Calculated properties

Within DFT-PBEsol, the (0001) surface of Te (space group P3_121, #152) (slab thickness = 6.0 Å) is found to have a conduction band minimum below the vacuum level of 4.90 eV. As measured, Te (P3121) has an electron affinity of 4.6 eV.

A neutral Cu-on-In antisite (4-fold site) in CuIn5Se8 (space group F-43m) (28-atom cell, from the pure elements) was studied in PET-OMAD-S (machine-learned potential), where its formation energy E_f equals 1.57 eV.

The point defect Hf_{Sc} (site 1 of 2) in Sc3Y2N5 (space group C2/m, #12) (on 1 of 9 sublattice sites) was studied in DFT-PBEsol (remark: doubtful), where its ΔE_sub equals -0.91 eV.

The (100) surface of InAl2PAs2 (space group Imm2) (8.2 Å film) was studied in HSE06@PBE, where its ionisation energy equals 5.71 eV.

Al3RuCo2 (space group P-3m1, #164) was studied in DFT-PBEsol, where its DOS within ~0.4 eV of E_F equals 0.362 states/eV per atom, its direction-averaged ω_p equals 4.883 eV, its free-carrier plasma energy in the ab plane equals 5.039 eV, its unscreened plasma frequency along c equals 4.555 eV, its mean ρ_0 × λ over crystal directions equals 13.43 10⁻¹⁶ Ω m² and its basal-plane ρλ equals 12.76 10⁻¹⁶ Ω m².

Within PET-OMat-S (machine-learned potential), SeS11 (space group C2, #5) (remark: doubtful: it includes the strain energy of another functional's geometry) is found to have an alloy formation energy referenced to the P3121 phases of selenium and sulfur of 9.957 meV atom⁻¹.

The (11-20) surface of Tl2VCS (space group P-6m2) (5.1 Å film) was studied in DFT (LDA), where its DOS within ~0.2 eV of E_F equals 0.753 states/eV per atom and its spin polarization near the Fermi level equals 71.22 %.

Within PET-MAD-S 1.6 (machine-learned potential), Nb2AsN (space group Pc) is found to have a compression modulus of 141 GPa.

Within DFT (LDA), the point defect Cl_{S} (site 3 of 4) in ordered MoSSe0.25Te0.75 (space group P3m1, #156) (Cl doping level: 25%) is found to have a DOS within ~0.4 eV of E_F of 0.304 states/eV per atom.

Within PBE+D3(BJ), GaBiIn2O6 (space group R3, #146) (remark: doubtful: it includes the strain energy of another functional's geometry) is found to have a mixing energy relative to In3GaO6 and Bi3GaO6 in the R3 structure of 1.198 meV atom⁻¹.

Within DFT-PBEsol, the (1 1 0) surface of ordered K0.5Na0.5H (space group P4/mmm, #123) (slab thickness = 15.4 Å) is found to have an ionisation energy of 3.63 eV.

The (0 1 0) surface of ordered In0.5Ga0.5N (space group Cm, #8) (slab thickness = 6.8 Å) was studied in DFT-PBE, where its E_surf equals 1.29 J m-2.